Q: What does r²SCAN+rVV10 give for TlBiO2 (space group P21/m)?
A: The ΔEf is -1.1 eV/atom.

Task: estimate the DFT-HSE06 result for Mg3NiAs2 (space group P-3m1).
Answer: theoretical electronic band gap 0.3 eV

Task: estimate the r²SCAN+U result for NaNbF6 (space group C2/m).
Answer: net magnetization 0.0 μ_B/atom

Q: What does DFT-r2SCAN give for HgBF4 (space group Pmm2)?
A: The calculated density is 5.24 g/cm³ and the cohesive energy per atom is 4.20 eV/atom.

Task: estimate the DFT-r2SCAN result for Mn6BeB2 (space group I4/mcm).
Answer: mean atomic volume 10 A^3/atom

Task: estimate the DFT-r2SCAN result for Zr2NiZnB2 (space group Amm2).
Answer: bulk elastic modulus 171 GPa

Q: What does DFT-r2SCAN give for K2RhHfO6 (space group Fm-3m)?
A: The calculated density is 5.95 g/cm³, the cohesive energy per atom is 4.99 eV/atom and the total DOS at the Fermi energy is 0.106 per eV per atom.

Q: What does DFT-r2SCAN give for CuNi2O3 (space group P3121)?
A: The calculated density is 6.87 g/cm³, the energy relative to competing phases is 32 meV per atom and the cohesive energy per atom is 4.62 eV/atom.

Q: What does r²SCAN+rVV10 give for Sb2O3 (space group P21/m)?
A: The calculated density is 5.44 g/cm³ and the cohesive energy per atom is 4.24 eV/atom.
As measured, Sb2O3 (phase not stated) has a cohesive energy of 4.14 eV per atom (heats of formation). As measured, Sb2O3 (valentinite, Pccn) has a density of 5.76 g/cm³.

Q: What does DFT-r2SCAN give for BaBiRuO5 (space group C2/c)?
A: The calculated density is 7.46 g/cm³ and the cohesive energy per atom is 4.73 eV/atom.

Task: estimate the DFT-r2SCAN result for ScAu2Al (space group Fm-3m).
Answer: bulk elastic modulus 129 GPa

Task: estimate the r²SCAN+U result for KVWF6 (space group Cm).
Answer: ΔEf -2.8 eV/atom

Task: estimate the DFT-HSE06 result for LiAsO2 (space group Pca21).
Answer: theoretical minimum direct energy gap 5.46 eV

Q: What does HSE06 under pressure (with r²SCAN+rVV10's cells and pressures) give for Cs2PbBr4 (space group I4/mmm)?
A: The HSE06 volume deformation potential of the minimum direct band gap is 2.90 eV.

Q: What does DFT-PBE give for inverse Heusler Mn2CoGe?
A: The mean atomic volume is 12 A^3/atom.

Task: estimate the DFT-r2SCAN result for Tl2HfS3 (space group C2/m).
Answer: shear modulus G 19 GPa and elastic modulus (E) 50 GPa